Calculated properties

formula, symmetry, case, method, remark, minimum swap energy ΔE_swap over pairs of unlike atoms [eV]
hexagonal MnPtGa, -, elements: metals, r2SCAN, -, 1.27
Mn5Ru6Sb5, "I-4, No. 82", elements: metals, r2SCAN, -, 0.94
Y4N2Po3, "C2/m, No. 12", elements: metals, r2SCAN, another defect is cheaper, 4.90
HgIr2S5, "C2/m, No. 12", elements: metals, r2SCAN, -, 2.36
In4B9N13, "P-6m2, No. 187", -, r2SCAN, -, 4.63
Rh2FeGa, "Fm-3m, No. 225", elements: metals, r2SCAN, -, 0.43
OsTeS, P213, elements: metals, r2SCAN, -, 4.40
BaGeAs2, I-42d, elements: metals, r2SCAN, -, 1.53